{"compound": "W2Se3S", "system": "sheet", "method": "DFT-PBE", "mh* (harmonic average over directions) [m₀]": 0.441}